alpha-Al2O3 in R-3c, Pb on Al's site, charge 0, spin 1/2, about C3 symmetry | hybrid DFT (HSE06) | net spin on all the Al atoms 0.00 electrons | net spin on all the O atoms 0.66 electrons | net spin on all the Pb atoms 0.34 electrons